amorphous InGaZnO4 (cooled at 3 K/ps), Zn atom (bonded to 4 O; 2.99 Å from the defect) at interstitial H (charge +1; as a hydroxyl; nearest metals Zn at 2.4 Å, In at 2.6 Å, In at 2.7 Å, Zn at 2.9 Å and Zn at 3.0 Å) by LAK on r²SCAN geometries (remark: such values missed their lab check; a learned potential made the glass) => zinc-67 quadrupolar coupling C_Q -8.4 MHz